DFT results

r²SCAN gives interstitial Cl in Co7NiSi16 (Fm-3m) (remark: with one Ni atom pushed out of its site) a volume that one added Cl atom takes up of 20.4 Å³.
r²SCAN gives a Cl interstitial in ScTaN2 (P6_3/mmc) (remark: with one N atom pushed out of its site) a volume that one added Cl atom takes up of 22.9 Å³.